Simulation summary

initially bare amorphous HfO2, with O replaced by 2 F at 5.0 per nm², recoil ejection of HfF5 from the surface, collective kick of the HfF5 unit (shared ligands in) along the surface normal, outward, 1 Hf–F and 4 F–Hf bonds to the surface, Hf at −1.87 Å relative to the highest atom, 1.19 nm² cell, 0 K, one 13.05 eV trajectory
functional: r²SCAN molecular dynamics
remark: a learned potential made the glass
net restoring force F acting on the recoiling HfF5 at 158.9 fs: 0.53 eV/Å
net restoring force F acting on the recoiling HfF5 at 187.05 fs: 0.38 eV/Å
net restoring force F acting on the recoiling HfF5 at 214.05 fs: 0.36 eV/Å